Calculated properties

compound & symmetry & functional & volume [Å3/atom] \\
\hline
SnTiSe2Te2 & P3m1, #156 & rVV10 & 28.0 \\